Simulation summary

According to PBE, ordered In0.25Al0.75P (R3m) (+1.5% biaxial strain in (10-10), no Poisson relaxation) has a calculated minimum direct energy gap of 1.622 eV.
At the HSE06 level, SnSiO4 (Cmmm) shows a calculated minimum direct energy gap of 4.303 eV.